Simulation summary

Ga4SeS3 (P3m1)
functional: PBE+D3(BJ)
cell parameter a: 3.633 angstrom
c: 15.54 angstrom
crystal density: 4.243 g/cm³
average nearest-neighbour interatomic distance: 2.375 angstrom
min. Ga–1NN distance: 2.353 angstrom
longest Ga bond length in the first coordination shell: 2.449 angstrom

bixbyite-type divanadium trioxide
functional: HSEsol
net magnetic moment μ: 0.80 μB per atom

La2NiO4 (Fmmm)
functional: GGA-PBE
longest La bond length in the first coordination shell: 2.800 angstrom

In7PAs6 (R3), +3% biaxial strain in the (11-20) plane
functional: r2SCAN+D3(BJ)-ATM
E_strain: 16.90 meV per atom
avg. in-plane stress (+ = tension): 3.138 GPa

C14 Laves phase TiFe2 (P6_3/mmc), biaxially strained by -4.5% in the (0001) plane
functional: EAM (force field)
E_strain: 62.09 meV per atom
avg. in-plane stress (+ = tension): -17.88 GPa

Ga3AsSb2 (P3m1)
functional: PET-OMAD-S (machine-learned potential)
arithmetic mean of the Voigt and Reuss shear moduli: 29.37 GPa
E_VRH: 74.16 GPa
c11: 93.50 GPa
c12: 37.22 GPa
c13: 22.90 GPa
c33: 115.9 GPa

BaSrZrHfO6 (Pmmm)
functional: r²SCAN
formation energy from the elements: -3.60 eV/atom

GaScN2 (P3m1), on the lattice of GaAlN2
functional: GGA-PBEsol
average nearest-neighbour interatomic distance: 1.901 angstrom
average Sc-site bond length (4 nearest neighbors): 1.958 angstrom

MoS2 (moly disulfide), atomically thin sheet, uniaxial Δa/a_0 = +0.75%, with a the shortest lattice vector
functional: PET-OMat-S (machine-learned potential)
E_strain: 0.576 meV per atom
2D uniaxial stress σ (positive in tension): 0.836 N/m

TaNb3P4 (C2), uniaxial strain ε = -1% along [100]
functional: GGA-PBEsol
E_strain: 1.932 meV per atom
uniaxial stress σ (positive in tension): -3.924 GPa

ZrTi3Se8 (P-4m2), biaxially strained by +2% in the (100) plane
functional: GGA-PBEsol
c: 10.51 angstrom
crystal density: 5.166 g/cm³
average nearest-neighbour interatomic distance: 2.522 angstrom
min. Ti–1NN distance: 2.484 angstrom
longest Ti bond length in the first coordination shell: 2.606 angstrom
strain perpendicular to the (100) plane: -0.481 %

YTaS2 (R-3m)
functional: PET-OMAD-S (machine-learned potential)
c11: 141.2 GPa
c12: 136.7 GPa
c13: 110.5 GPa
c33: 162.9 GPa
c44: 90.87 GPa

CdSnS2 (Pmm2), on the lattice of PbSnS2
functional: MACE-MPA-0 (machine-learned potential)
remark: without LO-TO splitting
highest optical phonon frequency at Γ: 207 cm⁻¹

SnGeSiSe6 (P2), biaxially strained by +0.8% in the (100) plane
functional: GGA-PBEsol
longest Ge bond length in the first coordination shell: 2.420 angstrom
strain perpendicular to the (100) plane: -1.060 %

NbP (niobium monophosphide) (F-43m)
functional: r²SCAN
mean atomic volume: 21.5 Å³/atom

ZrSi5N8 (I-4)
functional: B3LYP
calculated minimum direct band gap: 5.287 eV

TiSnSe4 (P3m1), biaxially strained by +2% in the (0001) plane
functional: LDA
calculated E_gap: 0.00 eV

ZrTiV2O8 (Cm)
functional: HSE06
calculated E_gap: 2.74 eV

Sc2BGe2 (I4/mmm)
functional: GGA-PBE
c-axis resistivity–mean free path product: 10.61 10⁻¹⁶ Ω m²

Cu2AuIn (F-43m), at 8 GPa
functional: r2SCAN+D3(BJ)
mean atomic volume: 14.6 Å³/atom

MgFe2O4 (magnesium ferrite) (I4_1/amd)
functional: HSE06
highest spin moment of any atom: 4.216 μ_B
observed: MgFe2O4 (spinel, Fd-3m): ordered moment = 2.48 μB (for Fe, Fe3+ on octahedral B site, 14 mol% Mg on A sites, neutron diffraction)

Y4OsCo6Sn6 (Im-3m)
functional: GGA-PBE
formation energy from the elements: -0.32 eV/atom

Sc2PBr3 (P4/mmm)
functional: GGA-PBE
mean atomic volume: 25.7 Å³/atom

Sr2SnZrO6 (I4/m), on the lattice of Sr2SnTiO6
functional: GGA-PBEsol
static relative permittivity: 19.3